DFT results

r2SCAN+rVV10 predicts that IOF3 (P212121) has a calculated band-gap energy of 3.97 eV.